Ga4P2AsSb (space group I-4), using the Al4P2AsSb cell parameters / r2SCAN / mean NN distance: 2.423 angstrom / mean Ga-site bond distance (CN = 4): 2.469 angstrom